Calculated properties

Compound, System, Functional, Remark, Impurity segregation energy at the most favourable site with respect to a substitutional lattice site in bulk MoSi₂ (negative = exothermic) [eV]
B_Si substitutional defect at the (114) symmetric [11̄0]-tilt grain boundary in C11b MoSi₂, area per solute atom of 0.81 nm², GGA-PBEsol, not checked against measurements, -1.38